Computed values

At the transition-state theory on optB88-vdW//r2SCAN+rVV10 (no better than guessing on published processes) level, the initial uptake of (cyclopentadienyl)tris(dimethylamido)hafnium after the inhibitor benzotriazole (100 Pa; a full layer wherever it stays) on clean copper (111) versus OH-terminated amorphous SiO2 (4.1 OH/nm²) (P_prec = 10 Pa) (remark: r2SCAN+rVV10 missed its lab check on sticking probabilities; first steps on ideal surfaces, not a film's selectivity; one patch of a glass that a learned potential made; the slab has a lower form; this approach missed its lab check on selectivity; uptake on Cu(111) is rough; uptake on SiO2 is rough) shows a log10 of the uptake rate on Cu(111) over that on SiO2 (150 °C) of -41.9, a log10 of the uptake rate on Cu(111) over that on SiO2 (250 °C) of -35.5 and a log10 of the uptake rate on Cu(111) over that on SiO2 (350 °C) of -30.5.